Calculated properties

ZrHfGe₂As₂ (P4mm), neutral vacant As site (9-fold site), 24-atom supercell; SCAN+rVV10; density of states within about 0.4 eV of the Fermi level: 0.363 states/eV per atom
Al₃PdTa₂ (P6₃/mmc); PBEsol; density of states within about 0.4 eV of the Fermi level: 0.392 states/eV per atom; shear modulus (Hill average): 111.0 GPa; Young's modulus (Hill average): 276.1 GPa; elastic constant C11: 318.7 GPa; elastic constant C12: 88.03 GPa; elastic constant C13: 113.4 GPa
Y2AuCuSi2 (P-6m2), neutral Si vacancy (next to 3 Au), 24-atom cell; TM; density of states within about 0.4 eV of the Fermi level: 0.524 states/eV per atom
W₄NbS₈Se₂ (Cm); GFN1-xTB (tight binding); density of states within about 0.4 eV of the Fermi level: 0.390 states/eV per atom
WC-type molybdenum mononitride; LDA; density of states within about 0.4 eV of the Fermi level: 0.550 states/eV per atom
CuAl2-type In₂Ag, Ta substitutional on Ag, 1 of 8 replaced; r2SCAN+D3(BJ)+SOC; density of states within about 0.4 eV of the Fermi level: 0.439 states/eV per atom
YLa₅Sb₆ (C2/m), neutral interstitial Cu atom, 36-atom supercell; r2SCAN; density of states within about 0.4 eV of the Fermi level: 0.141 states/eV per atom
TaZrHf₂S₈ (C2/m), neutral Zr antisite on the Hf site, 36-atom supercell; r2SCAN+D3(BJ); density of states within about 0.4 eV of the Fermi level: 0.303 states/eV per atom
PtLa₂Ge₃ (Pmm2); PBEsol; density of states within about 0.4 eV of the Fermi level: 0.476 states/eV per atom
Au (C2/m); LDA; density of states within about 0.4 eV of the Fermi level: 0.277 states/eV per atom
BiPd₆Mn (P4/mmm); r2SCAN+rVV10; density of states within about 0.4 eV of the Fermi level: 0.595 states/eV per atom; spin polarisation near the Fermi level: -1.80 %; largest spin moment on one atom: 4.325 μB
CuFe₂Zr₃ (P4/mmm); r2SCAN (remark: doubtful: the average over energy may be far from the value at the Fermi level itself, and can even change the other way); density of states within about 0.4 eV of the Fermi level: 0.663 states/eV per atom